First-principles data

* Cl at the asymmetric 31° grain boundary (-5 -3 4)/(-3 2 1) in θ-CuAl2, lowest-energy configuration found, 3.63 solute atoms/nm²: PBEsol + Landauer transport (remark: the same calculation in r2SCAN missed its lab check on pure metals' clean boundaries; the solute changed the boundary's structure) solute-induced increase in specific grain boundary resistance 0.588 fΩ m², RA product 1.52 fΩ m², 1 − T̄ for electrons incident from the (5̄ 3̄ 4) grain (T̄ = mean transmission probability) 60.4 %, 1 − T̄ for electrons incident from the (3̄ 2 1) grain (T̄ = mean transmission probability) 59.2 %, areal Landauer conductance 0.3936 ×10¹⁵ S/m²
* Al-decorated Σ11 (113)[11̄0] STGB of FCC Cu, dopant on Cu site, 4.72 dopant atoms/nm²: r²SCAN + Landauer transport (remark: this method missed its lab check on pure metals' clean boundaries; may not be converged) solute-induced increase in specific grain boundary resistance 0.1 fΩ m², RA product 0.165 fΩ m², average probability of electron reflection 15.8 %, areal Landauer conductance 0.9551 ×10¹⁵ S/m²
* Co at the Σ5 (210)[001] symmetric tilt grain boundary in fcc Rh, substituting for Rh, 1.24 solute atoms per nm²: LDA + Landauer transport (remark: the same calculation in r2SCAN missed its lab check on pure metals' clean boundaries; what a magnetic solute adds depends strongly on the functional; may not be converged) solute-induced increase in specific grain boundary resistance 0.025 fΩ m², RA product 0.341 fΩ m², average probability of electron reflection 44.4 %, areal Landauer conductance 1.303 ×10¹⁵ S/m²
* Mg at the Σ3 (112) coherent twin (symmetric tilt about [11̄0]) in bcc Mo, dopant on Mo site, 1.37 dopant atoms/nm²: PBEsol + Landauer transport (remark: the same calculation in r2SCAN missed its lab check on pure metals' clean boundaries; the solute hardly binds there; the solute's site lies off the boundary plane; may not be converged) solute-induced increase in specific grain boundary resistance 0.081 fΩ m², RA product 0.730 fΩ m², average probability of electron reflection 47.5 %, areal Landauer conductance 0.6513 ×10¹⁵ S/m²
* CsCl-type NiAl Σ75 (3 4̄ 0)/(2 1̄1 10) asymmetric grain boundary (θ = 52.2°) with C solute atoms, lowest-energy configuration found, 1.63 solute atoms/nm²: PBEsol + Landauer transport (remark: the same calculation in r2SCAN missed its lab check on pure metals' clean boundaries; the solute changed the boundary's structure; may not be converged) solute-induced increase in specific grain boundary resistance 0.053 fΩ m², RA product 0.742 fΩ m², 1 − T̄ for electrons incident from the (3 4̄ 0) grain (T̄ = mean transmission probability) 43.2 %, 1 − T̄ for electrons incident from the (2 1̄1 10) grain (T̄ = mean transmission probability) 43.6 %, areal Landauer conductance 0.5852 ×10¹⁵ S/m²
* W guest atoms at the symmetric (101̄2)[12̄10] tilt boundary of hcp Ru, dopant on Ru site, 1.46 dopant atoms/nm²: r²SCAN + Landauer transport (remark: this method missed its lab check on pure metals' clean boundaries; may not be converged) solute-induced increase in specific grain boundary resistance 0.003 fΩ m², RA product 0.547 fΩ m², average probability of electron reflection 48.8 %, areal Landauer conductance 0.8924 ×10¹⁵ S/m²
* Cl at the asymmetric 82° grain boundary (-1 3 -2)/(-1 0 1) in C54 TiSi2, lowest arrangement found, 4.97 solute atoms per nm², with a the shortest axis and c the longest: LAK + Landauer transport (remark: the same calculation in r2SCAN missed its lab check on pure metals' clean boundaries; the solute changed the boundary's structure; a lower structure may exist) solute-induced increase in specific grain boundary resistance 1.03 fΩ m², RA product 3.00 fΩ m², 1 − T̄ for electrons incident from the (1̄ 3 2̄) grain (T̄ = mean transmission probability) 65.4 %, 1 − T̄ for electrons incident from the (1̄ 0 1) grain (T̄ = mean transmission probability) 66.2 %, areal Landauer conductance 0.2193 ×10¹⁵ S/m²
* Cl-decorated Σ5 (210)[001] symmetric tilt GB in face-centred cubic Ir, dopant on Ir site, 1.21 dopant atoms/nm²: r²SCAN + Landauer transport (remark: this method missed its lab check on pure metals' clean boundaries; may not be converged) solute-induced increase in specific grain boundary resistance 0.046 fΩ m², RA product 0.504 fΩ m², average probability of electron reflection 50.8 %, areal Landauer conductance 1.009 ×10¹⁵ S/m²
* Σ3 (112)[11̄0] symmetric tilt grain boundary of CsCl-structured RuAl with substitutional Mo on Ru sites, segregant areal density 1.15 nm^-2: LAK + Landauer transport (remark: the same calculation in r2SCAN missed its lab check on pure metals' clean boundaries; may not be converged) solute-induced increase in specific grain boundary resistance 0.152 fΩ m², RA product 0.849 fΩ m², average probability of electron reflection 53.7 %, areal Landauer conductance 0.6320 ×10¹⁵ S/m²
* interstitial B at the Σ3 (112)[1-10] symmetric tilt grain boundary in fluorite CoSi2, segregant areal density 0.96 nm^-2: LAK + Landauer transport (remark: the same calculation in r2SCAN missed its lab check on pure metals' clean boundaries; may not be converged) solute-induced increase in specific grain boundary resistance 0.13 fΩ m², RA product 1.93 fΩ m², average probability of electron reflection 60.9 %, areal Landauer conductance 0.3152 ×10¹⁵ S/m²
* B substituting for Si at the (110) twin boundary in MnP-type NiSi, 2.94 solute atoms per nm²: PBEsol + Landauer transport (remark: the same calculation in r2SCAN missed its lab check on pure metals' clean boundaries; may not be converged) solute-induced increase in specific grain boundary resistance 0.090 fΩ m², RA product 1.24 fΩ m², average probability of electron reflection 43.4 %, areal Landauer conductance 0.3493 ×10¹⁵ S/m²